Simulation summary

formula & symmetry & system & functional & remark & result \\
\hline
ZrN-gated HfO2/SiO2 bilayer (2.3 nm/0.7 nm) containing 2 cap-plane Al and 4 second-plane O atoms plus 3 oxygen-plane and 4 contact-plane vacancies & - & - & our DFT code (LDA) & - & threshold voltage -0.503 V; log10 of the gate leakage -2.25 A/cm²; effective work function 3.71 eV; work of separation 6.28 J/m² \\
Zr5Sn4 & P6_3/mcm & - & r2SCAN & - & density 7.69 g/cm³; energy above competing phases -38 meV/atom; cohesive energy 5.26 eV/atom; states at Fermi level 0.48 per eV per atom \\
Cs2AgSbF6 & R3m & - & r2SCAN+rVV10 & - & density 5.22 g/cm³; energy above competing phases 131 meV/atom; cohesive energy 3.75 eV/atom \\
Ca11Te9Br4 & C2/m & - & r2SCAN+rVV10 & - & volume 33.3 Å³/atom \\
Li2MgPt & Fm-3m & - & PBE & - & net magnetic moment 0.00 μB/atom \\
PbGe3Se4 & Pm & - & rev-vdW-DF2 & - & volume 24.9 Å³/atom \\
CuInSe2 doped to 10^18 cm⁻³ with cadmium and prepared at a growth temperature of 950 °C, a copper share of 1 and an anion share of 0.8 & - & - & VASP (PBEsol with hybrid band edges) & - & log10 of the holes per cm³ 18.14; log10 of the compensating charge per cm³ 19.86; supersaturation -0.831 eV \\
ZrVAs & I4/mmm & (001) surface & PET-MAD & - & transition-state energy for splitting H2 by a learned potential, which relaxed the structures 0.71 eV; adsorption energy of whole H2 by a learned potential, which relaxed the structures -0.10 eV; energy of H2's fragments side by side by a learned potential, which relaxed the structures 0.36 eV \\
ScCuSn & P6_3mc & - & r2SCAN & - & formation energy -0.59 eV/atom \\
CaLaH5 & P4/mmm & - & r2SCAN & - & density 3.73 g/cm³; cohesive energy 3.21 eV/atom \\
Nd2NiCuC4 & Pmm2 & - & r2SCAN & 4f moments left out & net magnetic moment 0.00 μB/atom \\
KZr2TeS3 & I4/mmm & - & r2SCAN+rVV10 & - & net magnetic moment 0.00 μB/atom \\